Formula  Symmetry  Case  Functional  Remark  Result
Y2Se3  P-3m1  -  G0W0+BSE  -  median optical excitation energy 4.805 eV
P4Se2S3  C2/c  on the lattice of As4Se2S3  r2SCAN+D3(BJ)  -  median optical excitation energy 4.546 eV
LaAlTiO5  C2/c  -  PBEsol  -  median optical excitation energy 7.928 eV
LiTiPtGa  F-43m  -  HSE06  -  median optical excitation energy 3.318 eV
NaLiRaSnTe4  I-4  -  PBEsol  -  median optical excitation energy 3.963 eV
ordered AgIn0.5Ga0.5O2  P312  -  PBEsol  -  median optical excitation energy 4.920 eV; energy relative to the P-3m1 ordering -26.19 meV per atom
K2Li4SbAs  Pmm2  +0.75% biaxial strain in the (001) plane  r²SCAN  -  median optical excitation energy 3.972 eV; E_strained − E_unstrained 0.216 meV per atom; average in-plane stress (tensile positive) 0.392 GPa
2H-WTe2  P63/mmc  +1.5% uniaxial strain along [11-20], other dimensions held  r2SCAN+rVV10  -  median optical excitation energy 3.521 eV; E_strained − E_unstrained 2.332 meV per atom; longitudinal stress in uniaxial tension (+) or compression (−) 1.941 GPa
CoCl3  P-31m  -  GW (G0W0 from HSE06)  -  median optical excitation energy 8.654 eV
CsMg3ZnPAs2  Pmm2  -0.5% biaxial strain in the (010) plane  G0W0+BSE  -  median optical excitation energy 4.378 eV
Na2RbAsF6  Fm-3m  -  PBEsol  -  median optical excitation energy 8.703 eV
CO2  R-3m  at 1.5 GPa  DD-PBE0  doubtful: the result may have an error that comes from the set-up or the analysis  median optical excitation energy 16.14 eV
double perovskite Ba2ZnWO6  -  -  r²SCAN  -  median optical excitation energy 8.430 eV
BaZn2As2  P-3m1  +1% biaxial strain in the (0001) plane  HSE06+BSE  -  median optical excitation energy 2.965 eV
SrCa4MgO6  C2/m  -  r²SCAN  -  median optical excitation energy 9.609 eV
Fr2KScCl6  Fm-3m  -  AK13  -  median optical excitation energy 13.40 eV
In4Al2Sb3As3  P-4m2  -  r²SCAN  -  median optical excitation energy 3.730 eV
KAlSe2  I4/mcm  -  PBEsol  -  median optical excitation energy 5.805 eV
ZrSe3  P21/m  +2% biaxial strain in the (001) plane  r2SCAN+D3(BJ)  -  median optical excitation energy 4.362 eV; E_strained − E_unstrained 7.042 meV per atom; average in-plane stress (tensile positive) 2.332 GPa
Li3N  Cmcm  -  mBJ  -  median optical excitation energy 7.375 eV
B8 BaO  -  -2.4% biaxial strain in the (11-20) plane  PBEsol  -  median optical excitation energy 7.391 eV; E_strained − E_unstrained 9.775 meV per atom; average in-plane stress (tensile positive) -3.117 GPa
TiSn4S4Se6  P3m1  -  rev-vdW-DF2  -  median optical excitation energy 3.126 eV; hole effective mass (harmonic mean over directions) 0.703 m₀
SrSnO3  P4/mbm  -  r²SCAN  -  median optical excitation energy 9.596 eV
ordered Mg0.25Cd0.5Hg0.25S  I-42m  -  r2SCAN+D3(BJ)  -  median optical excitation energy 6.096 eV
Ga2HfO5  Cmcm  -  PBEsol  -  median optical excitation energy 9.175 eV
LiLuH4  I41/a  -  r²SCAN  -  median optical excitation energy 6.992 eV
YbFCl  P4/nmm  -  SCAN  4f levels left out  median optical excitation energy 11.37 eV
PbGe3Te4  R3m  at 2 GPa  PBEsol  -  median optical excitation energy 1.556 eV
ordered Ba0.5Sr0.5SbO3  Cm  on the lattice of BaSrBi2O6  r²SCAN  -  median optical excitation energy 5.728 eV
Rb2Ag2ZrSe4  C222  at 4 GPa  LAK  -  median optical excitation energy 5.628 eV
tetragonal BaTiO3  P4mm  -  PBEsol  doubtful: two programs disagree under PBEsol  median optical excitation energy 6.141 eV
CdAs2  I4122  +1% biaxial strain in the (110) plane  r²SCAN  -  median optical excitation energy 3.282 eV; E_strained − E_unstrained 1.415 meV per atom; average in-plane stress (tensile positive) 1.019 GPa